PBE+D3 run on strontianite (SrCO3), (001) surface, 4.3 Å film finished: valence band maximum below the vacuum level = 4.6 eV
PBE run on trigonal TiNbCN(11-20) surface (P3m1), 8.9 Å film finished: valence band maximum below the vacuum level = 3.6 eV
PBEsol run on monoclinic Al4N3F3(100) surface (C2), 4.1 Å film finished: valence band maximum below the vacuum level = 4.5 eV
PBEsol run on trigonal Ga2AlPAs2(11-20) surface (P3m1), 4.0 Å film finished: valence band maximum below the vacuum level = 5.5 eV
r2SCAN+rVV10 run on anti-Ruddlesden–Popper Ca4As2O(100) surface (I4/mmm), 4.5 Å film finished: valence band maximum below the vacuum level = 3.3 eV
HSE06@PBE run on trigonal Cd2PI(11-20) surface (P3m1), 6.5 Å film finished: valence band maximum below the vacuum level = 5.8 eV
PBE run on orthorhombic SnSiO4(010) surface (Cmmm), 9.7 Å film finished: valence band maximum below the vacuum level = 6.9 eV
rev-vdW-DF2 run on rhombohedral SnZnTe2 (R3m), free-standing 2D crystal, 1 layer (remark: doubtful) finished: valence band maximum below the vacuum level = 5.0 eV
r2SCAN run on hexagonal Li3P (P63/mmc), (11-20) surface, 6.3 Å film finished: valence band maximum below the vacuum level = 4.2 eV
HSE06@PBE run on rhombohedral GaAlO3(11-20) surface (R-3), 9.9 Å film finished: valence band maximum below the vacuum level = 8.4 eV
PBEsol run on orthorhombic MgFeF4(100) surface (Cmmm), 6.7 Å film finished: valence band maximum below the vacuum level = 5.7 eV
LAK run on rhombohedral KBiS2(11-20) surface (R-3m), 12.3 Å film finished: valence band maximum below the vacuum level = 4.6 eV